Computed values

Calculations on TiMo2NbSe8 [Pmm2, no. 25] with rev-vdW-DF2 yield a density of states within about 0.4 eV of the Fermi level of 0.601 states/eV per atom.

With r²SCAN+D3(BJ)-ATM, we obtain for a neutral Al vacancy (V(Al)) in GaAlN2 [P4/nmm, no. 129] (32-atom simulation cell) a calculated widest gap near the Fermi level of 1.985 eV and a calculated gap between filled and empty levels of 0.000 eV.

Calculations on SrAu2Ag2 [I4/mmm, no. 139] with r²SCAN+SOC yield a density of states within about 0.4 eV of the Fermi level of 0.327 states/eV per atom.

With DFT-HSE06, we obtain for a neutral Sn-on-Ge antisite in Sn3GeSi2 [I-4m2] (30-atom cell) a calculated widest gap near the Fermi level of 0.861 eV and a calculated gap between filled and empty levels of 0.861 eV.

Calculations on Zr6Se3S [Amm2, no. 38] with DFT-PBEsol yield a volume of 20 Å³ per atom.

With BLYP, we obtain for MgZn6Ga2 [Immm, no. 71] a density of states within about 0.2 eV of the Fermi level of 0.307 states/eV per atom.

With DFT-r2SCAN, we obtain for the (100) ZrPt7Ge2 surface [I4/mmm, no. 139] (4.0 Å thick layer) a work function of 4.9 eV.

With BEEF-vdW, we obtain for a Zr dopant on a Sr site (Zr(Sr)) (9-fold site) in Sr5MgZn2 [Fmmm, no. 69] (1 out of 20) a density of states within about 0.4 eV of the Fermi level of 1.102 states/eV per atom.

With DFT-HSE06, we obtain for SrZnGa [Imm2, no. 44] a density of states within about 0.2 eV of the Fermi level of 0.343 states/eV per atom.

Calculations on Ge substituting for In in HfCoPtIn [R3m] (1 in 8) with SevenNet-l3i5 (machine-learned potential) yield a substitution energy of -0.2 eV.

With DFT-PBEsol, we obtain for a (111) film of YbIn3 (about 8 Å thick, with Ga for the outermost In) a work function of 3.4 eV.

With DFT-PBEsol, we obtain for a N dopant on an O site (N(O)) in SrRuOsO6 [P312, no. 149] (5.56% N substitution) (remark: doubtful: the moment doesn't fit the electron count, so bands are partly filled on this k-mesh) a net spin moment of the cell of 0.779 μB and a largest spin moment on one atom of 0.767 μB.

Calculations on the (100) Pt8Al surface [I4/mmm, no. 139] (8.3 Å thick layer) with DFT-HSE06 (remark: doubtful: it includes the strain energy of another functional's geometry) yield a surface energy of 2.2 J/m².

With GAM, we obtain for a thin film exposing the (110) face of CaZnIn4 (film thickness ~13 Å, plane indexed on the ordered lattice) a density of states within about 0.2 eV of the Fermi level of 0.453 states/eV per atom.

With MACE-MPA-0 (machine-learned potential), we obtain for a neutral Sr vacancy (V(Sr)) in SrZnC2N4 [P21/m, no. 11] (32-atom supercell, referenced to the pure elements) a formation energy of 6.1 eV.

Calculations on the (110) LaNiBi surface [F-43m, no. 216] (4.7 Å thick layer) with DFT-HSE06 yield a calculated band gap of 1.0 eV.

Calculations on the (100) FePt2Ni surface [I-4m2, no. 119] (3.7 Å thick layer) with HISS (remark: doubtful) yield a work function of 4.7 eV.

With DFT-PBEsol, we obtain for a Li dopant on a Ga site (Li(Ga)) (next to 8 Ga and 1 Ge) in Ga8Ge [C2/m, no. 12] (1 out of 24) (remark: doubtful) a substitution energy of -0.4 eV.

With DFT-PBEsol, we obtain for the (010) HoH2O2Cl surface [P21/m, no. 11] (3.6 Å thick layer) an ionization energy of 5.7 eV.

Calculations on Sn2SiGe3 [P1, no. 1] with DFT (LDA) yield a calculated gap between filled and empty levels of 0.000 eV.

With DFT-PBEsol, we obtain for FeSbSe [P21/c, no. 14] a calculated band gap of 0.5 eV.

Calculations on the (010) Zr2CoNi surface [P21/m, no. 11] (8.0 Å thick layer) with HISS yield a calculated band gap of 0.0 eV.

With DFT-r2SCAN, we obtain for the (101) Ta4VMo surface [P4/mmm, no. 123] (12.1 Å thick layer) a density of states within about 0.2 eV of the Fermi level of 1.067 states/eV per atom.

With DFT-r2SCAN, we obtain for Rh3CoRu4 [P2/m] a formation energy of 0.1 eV per atom.